- OH- and H-passivated Si(100)-2×1 (one of each per dimer, OH lining one side of the row and H the other), C atom (in a molecule with no bond to the surface; bonded to 2 O and C) of intact adsorbed acetic acid, areal coverage of 0.85 per square nanometer: r2SCAN+rVV10 (remark: at best metastable, as a reacted form is lower) minimum C–O bond length 1.22 angstrom, length of the longest carbon–oxygen bond 1.32 angstrom, r(C-C) 1.50 angstrom, vertical offset Δz from the highest non-H atom of the pre-adsorption surface 1.3 angstrom